Computed values

reaction Ni(dmap)2* → Ni(CH3N(CH3)CHCH(CH3)O)(dmap)* + H* on Ni/Si-terminated NiSi(111) precovered with 3.9 I per nm², 1.54 nm² cell, dmap: 1-dimethylamino-2-propoxide / harmonic transition-state theory on optB88-vdW//rev-vdW-DF2 (remark: the same calculation in rev-vdW-DF2 missed its lab check on clean surfaces' barriers; the barrier may be far too high, as the path may not begin at the reactant's lowest pose; the layer rearranges into a higher form than its reference, and a lower one may exist; may be too fast, as any rise to the separated fragments isn't counted) / log₁₀ of the forward rate constant k$_f$ (s⁻¹) at 200 °C -11.6 / log₁₀ of the forward rate constant k$_f$ (s⁻¹) at 300 °C -7.5 / log₁₀ of the forward rate constant k$_f$ (s⁻¹) at 400 °C -4.5
reaction cyclo[CH(SiCl$_2$)CHCHCHCH]* → (Cp)* + SiCl$_2$* on Si-terminated Mo$_5$Si$_3$(110) / harmonic transition-state theory on optB88-vdW//rev-vdW-DF2 (remark: the same calculation in rev-vdW-DF2 missed its lab check on barriers) / log₁₀ of the forward rate constant k$_f$ (s⁻¹) at 200 °C 3.8 / log₁₀ of the forward rate constant k$_f$ (s⁻¹) at 300 °C 5.5 / log₁₀ of the forward rate constant k$_f$ (s⁻¹) at 400 °C 6.7 / log10 of the reverse rate constant in s⁻¹ at 300 °C, per site at unit coverages 7.4